DFT results

| Compound | System | Method | Remark | Segregation energy relative to a substitutional site in bulk CuAl2 (negative = favorable segregation) [eV] |
|---|---|---|---|---|
| W substitutional for Al at the θ-CuAl2 (211) twin boundary | substituting for Al 3.3 Å from the boundary plane, one solute atom per 0.74 nm² | r²SCAN | not checked against measurements | -0.24 |